Q: What does HSE06 ΔSCF give for an O atom (bonded to 4 Al at 1.82 to 2.29 Å; 5.4 Å into the amorphous Al2O3 from the interface) in a stack of Si(001)–Al₂O₃ interface (remark: atoms' shifts narrowly missed their lab check; one small model of the interface)?
A: The core-level O 1s binding-energy shift (relative to the mean line inside the amorphous Al2O3) is 0.50 eV.

Q: What does LAK ΔSCF on r2SCAN geometries give for an O atom (neighbours In at 2.00 Å (which has 6 O), In at 2.09 Å (5 O), In at 2.10 Å (6 O); 3.38 Å from the defect) at an O vacancy holding one H (charge +1; as H on metal; the missing O was bonded to 2 In and 2 Zn; nearest metals In at 1.9 Å, Zn at 1.9 Å, In at 2.4 Å, Zn at 2.4 Å and Zn at 3.7 Å) in amorphous multicomponent oxide with In, Ga and Zn cations in a mole ratio of 2:1:3 (remark: not checked against measurements; a learned potential made the glass; without the cell's charged background, about 0.2 eV higher per unit of positive charge)?
A: The core-level O 1s binding-energy shift (relative to its element's mean in the defect-free film) is -0.55 eV.

Task: estimate the r2SCAN ΔSCF on r2SCAN+rVV10 geometries result for an O atom (bonded to H and O; donating an H bond to N) of intact adsorbed H2O2 on uncovered, distorted (100) face of TaN in its cubic phase (surface coverage 0.65 nm⁻²) (remark: not checked against measurements; the thin slab distorts; the surface is metastable, as it has a lower form; the slab is probably too thin, so it may be 0.4 eV off; at best metastable, as a reacted form is lower).
Answer: core-level O 1s binding-energy shift (relative to O bonded to H and O in gaseous H2O2, after adding the adsorbate-free surface's work function) -5.67 eV, initial-state part of the O 1s shift (relative to O bonded to H and O in gaseous H2O2, after adding the adsorbate-free surface's work function) 0.09 eV and final-state (screening) part of the O 1s shift (relative to O bonded to H and O in gaseous H2O2, after adding the adsorbate-free surface's work function) -5.76 eV

Task: estimate the LAK ΔSCF on r2SCAN geometries result for an O atom (of a hydroxyl; neighbours In at 2.11 Å (which has 6 O), In at 2.14 Å (6 O); H at 0.980 Å; 0.98 Å from the defect) at interstitial H (charge +1; as a hydroxyl; nearest metals In at 2.6 Å, Zn at 2.6 Å, In at 2.6 Å, Ga at 2.7 Å and Zn at 2.9 Å) in InGaZnO₄ quenched into the amorphous state at 3 K ps⁻¹ (remark: a learned potential made the glass; includes a lasting rearrangement of the glass; without the cell's charged background, about 0.2 eV higher per unit of positive charge).
Answer: core-level O 1s binding-energy shift (relative to its element's mean in the defect-free film) 1.21 eV

Q: What does RPBE ΔSCF on r2SCAN+rVV10 geometries give for an O atom (bonded to C, and to 2 Ru of the surface) of intact adsorbed HCHO on (2×2)-O_hcp/Ru(0001) at θ_O = 0.25 (surface coverage 0.99 nm⁻²) (remark: not checked against measurements)?
A: The core-level O 1s binding-energy shift (relative to O bonded to C in gaseous HCHO, after adding the adsorbate-free surface's work function) is -3.82 eV.

Q: What does HSE06 ΔSCF give for an O atom (bonded to 1 Si at 1.71 Å and 2 Hf at 2.08 to 2.12 Å; 2.0 Å from the defect's centre; 0.1 Å into the monoclinic HfO2 from the interface) at an O vacancy (charge -1; spin moment 1 μB; 0.2 Å into the monoclinic HfO2 from the interface) in a stack of monoclinic HfO2(001) on amorphous SiO2 (remark: atoms' shifts narrowly missed their lab check; one small model of the interface; the mean of any spin-split line)?
A: The core-level O 1s binding-energy shift (relative to the same atom without the defect) is -0.81 eV.

Q: What does r2SCAN ΔSCF give for an O atom (of a hydroxyl; neighbours Ga at 1.88 Å (which has 4 O), Zn at 1.97 Å (4 O), Zn at 2.39 Å (5 O); H at 0.981 Å; 0.98 Å from the defect) at interstitial H (charge +1; as a hydroxyl; nearest metals Ga at 2.3 Å, Zn at 2.4 Å, Zn at 2.7 Å, Zn at 2.7 Å and Ga at 3.2 Å) in amorphous multicomponent oxide with In, Ga and Zn cations in a mole ratio of 1:3:2 (remark: a learned potential made the glass; without the cell's charged background, about 0.2 eV higher per unit of positive charge)?
A: The core-level O 1s binding-energy shift (relative to its element's mean in the defect-free film) is 2.09 eV.

Task: estimate the HSE06 ΔSCF on r2SCAN geometries result for a pair made of hydrogen in an interstitial position and a hafnium vacancy defect in monoclinic HZO (HfZrO₄) (Pc, no. 7) (polar orthorhombic phase, Hf and Zr in alternate (001) planes, charge -1, atom: O with 1 O at 1.48 Å, 1 Hf at 2.13 Å and 2 Zr at 2.26 to 2.76 Å, 2.1 Å from the defect) (remark: such values missed their lab check).
Answer: core-level O 1s binding-energy shift (relative to the same site in the perfect crystal) 1.97 eV and core-level O 1s binding-energy shift (relative to the mean over O's sites in the perfect crystal) 1.73 eV

Task: estimate the r2SCAN ΔSCF on r2SCAN+rVV10 geometries result for an O atom (in C5H13O2Si; bonded to C and Si; accepting an H bond from O; one of 2 alike) of the adsorbed product of the step O-H* + Si(nPr)(OMe)3 → O-Si(nPr)(OMe)2* + MeOH on amorphous SiO2 with 4.1 OH per nm² (coverage 0.69 per nm²) (remark: not checked against measurements; one small patch, and a learned potential made the glass; the surface is metastable, as it has a lower form; the product may have lower forms).
Answer: core-level O 1s binding-energy shift (relative to O bonded to C and Si in gaseous Si(nPr)(OMe)3) 0.73 eV, initial-state part of the O 1s shift (relative to O bonded to C and Si in gaseous Si(nPr)(OMe)3) 1.46 eV and final-state (screening) part of the O 1s shift (relative to O bonded to C and Si in gaseous Si(nPr)(OMe)3) -0.73 eV

Task: estimate the PBEsol ΔSCF on HSE06 geometries result for an O atom (bonded to 3 Al at 1.77 to 1.84 Å; 2.6 Å from the defect's centre; 3.8 Å into the amorphous Al2O3 from the interface) at an O vacancy (charge +2; 5.2 Å into the amorphous Al2O3 from the interface) in a stack of all-amorphous ZrO₂-on-Al₂O₃ stack (remark: atoms' shifts narrowly missed their lab check; one small model of the interface; includes a wider rearrangement of the stack; includes this model's interface dipole).
Answer: core-level O 1s binding-energy shift (relative to the mean line inside the amorphous ZrO2 without the defect) 1.27 eV, initial-state part of the O 1s shift (relative to the mean line inside the amorphous ZrO2 without the defect) -0.01 eV and final-state (screening) part of the O 1s shift (relative to the mean line inside the amorphous ZrO2 without the defect) 1.28 eV

Q: What does LAK ΔSCF on r2SCAN geometries give for an O atom (of a hydroxyl; neighbours Ga at 1.96 Å (which has 5 O), Ga at 2.12 Å (4 O); H at 0.967 Å; 0.97 Å from the defect) at interstitial H (charge -1; as a hydroxyl; nearest metals Ga at 2.4 Å, Ga at 2.7 Å, Ga at 3.6 Å, Ga at 3.7 Å and Ga at 3.7 Å) in Ga₂O₃ (amorphous) (remark: a learned potential made the glass; metals trap two of the electrons, and in HSE06 such forms are almost never as stable as charge +1; without the cell's charged background, about 0.2 eV higher per unit of positive charge)?
A: The core-level O 1s binding-energy shift (relative to its element's mean in the defect-free film) is 0.18 eV.

Task: estimate the PBEsol ΔSCF on HSE06 geometries result for an O atom (bonded to 3 Al at 1.77 to 1.92 Å; 5.5 Å from the defect's centre; 5.2 Å into the amorphous Al2O3 from the interface) at an O vacancy (charge 0; 5.8 Å into the amorphous Al2O3 from the interface) in a stack of Al2O3 on cation-terminated In0.5Ga0.5As(001) (remark: atoms' shifts narrowly missed their lab check; one small model of the interface; the alloy is an ordered stand-in; not converged with the cell's size).
Answer: core-level O 1s binding-energy shift (relative to the mean line inside the amorphous Al2O3 without the defect) -0.01 eV and initial-state part of the O 1s shift (relative to the mean line inside the amorphous Al2O3 without the defect) 0.17 eV

Q: What does PBEsol ΔSCF on HSE06 geometries give for an O atom (bonded to 3 Al at 1.77 to 1.78 Å; 3.8 Å into the amorphous Al2O3 from the interface) in a stack of o-phase HfO₂(100) on an amorphous Al₂O₃ layer (remark: atoms' shifts narrowly missed their lab check; one small model of the interface; the band offset between the layers probably has the wrong sign)?
A: The core-level O 1s binding-energy shift (relative to the mean line inside the orthorhombic HfO2) is 1.27 eV, the initial-state part of the O 1s shift (relative to the mean line inside the orthorhombic HfO2) is 0.07 eV and the final-state (screening) part of the O 1s shift (relative to the mean line inside the orthorhombic HfO2) is 1.20 eV.

Q: What does HSE06 ΔSCF give for an O atom (bonded to 2 Si at 1.65 to 1.66 Å with an angle of 142°; 1.7 Å from the defect's centre; 0.1 Å into the amorphous SiO2 from the Si/SiO2 interface at the channel's upper face) at a Si dangling bond (backed by two Si and one O) (charge 0; spin moment 1 μB; 0.4 Å into the Si from the Si/SiO2 interface at the channel's upper face) in a stack of HfO₂/nitrided-SiO₂ gate stack on Si(001) (remark: atoms' shifts narrowly missed their lab check; one small model of the interface; the mean of any spin-split line)?
A: The core-level O 1s binding-energy shift (relative to the same atom without the defect) is -0.07 eV.

Task: estimate the PBEsol ΔSCF on r2SCAN+rVV10 geometries result for an O atom (in C2F3O2; bonded to C, and to Al of the surface) of reacted CF3COOH (split into C2F3O2 (on Al) and H (on O)) on am-Al₂O₃ with a surface OH concentration of 7.2 per nm² (surface coverage 0.90 nm⁻²) (remark: not checked against measurements; one small patch, and a learned potential made the glass; the surface is metastable, as it has a lower form; other products may be lower).
Answer: core-level O 1s binding-energy shift (relative to O bonded to C in gaseous CF3COOH) -1.57 eV

Task: estimate the HSE06 ΔSCF on r2SCAN geometries result for a vacancy of O next to a vacancy of O in Cu2O (Pn-3m) (charge 0, atom: O with 4 Cu at 1.86 to 1.96 Å, 3.4 Å from the defect) (remark: such values missed their lab check).
Answer: core-level O 1s binding-energy shift (relative to the perfect crystal) -0.37 eV

Task: estimate the HSE06 ΔSCF on r2SCAN geometries result for an O atom (of a hydroxyl; neighbours Ga at 1.95 Å (which has 4 O), In at 2.40 Å (6 O), In at 2.58 Å (6 O); H at 0.989 Å; 0.99 Å from the defect) at interstitial H (charge -1; as a hydroxyl; nearest metals Ga at 2.4 Å, In at 2.8 Å, In at 3.0 Å, In at 3.1 Å and In at 3.1 Å) in amorphous multicomponent oxide with In, Ga and Zn cations in a mole ratio of 10:1:1 (remark: a learned potential made the glass; metals trap two of the electrons, and in HSE06 such forms are almost never as stable as charge +1; includes a lasting rearrangement of the glass; without the cell's charged background, about 0.2 eV higher per unit of positive charge).
Answer: core-level O 1s binding-energy shift (relative to its element's mean in the defect-free film) 1.34 eV

Task: estimate the HSE06 ΔSCF on r2SCAN geometries result for an O atom (neighbours Ga at 1.82 Å (which has 4 O), Ga at 1.83 Å (4 O), In at 2.20 Å (6 O)) in amorphous multicomponent oxide with In, Ga and Zn cations in a mole ratio of 4:2:3 (melt-quench model no. 3, without defects) (remark: not checked against measurements; a learned potential made the glass).
Answer: core-level O 1s binding-energy shift (relative to its element's mean in the defect-free film) -0.20 eV

Task: estimate the LAK ΔSCF on r2SCAN geometries result for an O atom (of a hydroxyl; neighbours In at 2.15 Å (which has 5 O), In at 2.22 Å (7 O); H at 0.980 Å; 0.98 Å from the defect) at interstitial H (charge -1; as a hydroxyl; nearest metals Zn at 2.4 Å, In at 2.7 Å, In at 2.8 Å, Ga at 2.9 Å and In at 3.1 Å) in amorphous multicomponent oxide with In, Ga and Zn cations in a mole ratio of 2:2:1 (remark: a learned potential made the glass; metals trap two of the electrons, and in HSE06 such forms are almost never as stable as charge +1; without the cell's charged background, about 0.2 eV higher per unit of positive charge).
Answer: core-level O 1s binding-energy shift (relative to its element's mean in the defect-free film) 0.58 eV

Q: What does r2SCAN ΔSCF on HSE06 geometries give for an O atom (bonded to 2 Si at 1.63 to 1.67 Å with an angle of 135°; 2.4 Å from the defect's centre; 0.4 Å into the Si from the interface) at an O vacancy (charge 0; 1.4 Å into the amorphous SiO2 from the interface) in a stack of SiO2 on Si(001) (remark: atoms' shifts narrowly missed their lab check; one small model of the interface; includes this model's interface dipole)?
A: The core-level O 1s binding-energy shift (relative to the mean line inside the amorphous SiO2 without the defect) is -1.46 eV.

Q: What does HSE06 ΔSCF give for an O atom (bonded to 1 Si at 1.62 Å and 1 Zr at 2.06 Å with an angle of 120°; 2.5 Å from the defect's centre; 0.5 Å into the amorphous SiO2 from the interface) at an O vacancy (charge 0; 1.8 Å into the orthorhombic Hf0.5Zr0.5O2 from the interface) in a stack of o-phase Hf₀.₅Zr₀.₅O₂(100) on an amorphous SiO₂ layer (remark: atoms' shifts narrowly missed their lab check; one small model of the interface; the alloy is an ordered stand-in)?
A: The core-level O 1s binding-energy shift (relative to the same atom without the defect) is -0.14 eV.

Task: estimate the PBEsol ΔSCF on HSE06 geometries result for an O atom (bonded to 2 Si at 1.64 to 1.66 Å and 1 In at 2.43 Å; 5.4 Å from the defect's centre; 3.0 Å into the amorphous SiO2 from the interface) at an O vacancy (charge 0; 1.3 Å into the amorphous InGaZnO4 from the interface) in a stack of all-amorphous SiO₂-on-InGaZnO₄ stack (remark: atoms' shifts narrowly missed their lab check; one small model of the interface; includes a wider rearrangement of the stack; includes this model's interface dipole).
Answer: core-level O 1s binding-energy shift (relative to the mean line inside the amorphous InGaZnO4 without the defect) 1.87 eV, initial-state part of the O 1s shift (relative to the mean line inside the amorphous InGaZnO4 without the defect) 0.33 eV and final-state (screening) part of the O 1s shift (relative to the mean line inside the amorphous InGaZnO4 without the defect) 1.54 eV

Q: What does LAK ΔSCF on r2SCAN geometries give for a hydroxyl's O at interstitial H (charge +1) in amorphous multicomponent oxide with In, Ga and Zn cations in a mole ratio of 5:1:3 (remark: a learned potential made the glass; without the cell's charged background, about 0.2 eV higher per unit of positive charge; some sites aren't minima in HSE06; some sites include a lasting rearrangement of the glass)?
A: The core-level O 1s binding-energy shift (relative to its element's mean in the defect-free film, mean over 16 sites) is 1.55 eV, the core-level O 1s binding-energy shift (relative to its element's mean in the defect-free film, lowest of 16 sites) is 0.81 eV, the core-level O 1s binding-energy shift (relative to its element's mean in the defect-free film, highest of 16 sites) is 2.19 eV, the core-level O 1s binding-energy shift (relative to its element's mean in the defect-free film, mean over the 6 sites where it's bonded to 2 In and 1 Zn) is 1.56 eV and the core-level O 1s binding-energy shift (relative to its element's mean in the defect-free film, mean over the 5 sites where it's bonded to 3 In) is 1.53 eV.

Task: estimate the PBEsol ΔSCF on r2SCAN geometries result for an O atom (bonded to 2 Si at 1.59 to 1.61 Å with an angle of 144°; 4.7 Å into the amorphous SiO2 from the electrode's outer plane) in a stack of amorphous SiO₂ film with TaN(001) top and bottom electrodes and 4.0 × 10¹⁴ cm⁻² of extra oxygen (remark: atoms' shifts narrowly missed their lab check; one small model of the interface; the shift's zero is unsure by a few tenths of an eV).
Answer: core-level O 1s binding-energy shift (relative to the mean line 3 to 5.5 Å from the metal in the amorphous SiO2) -0.11 eV, initial-state part of the O 1s shift (relative to the mean line 3 to 5.5 Å from the metal in the amorphous SiO2) -0.20 eV and final-state (screening) part of the O 1s shift (relative to the mean line 3 to 5.5 Å from the metal in the amorphous SiO2) 0.09 eV